Computed values

| Formula | System | Theory | Calculated band gap [eV] |
|---|---|---|---|
| SnSeTe | sheet, +2% biaxial strain in its plane | HSE | 0.5 |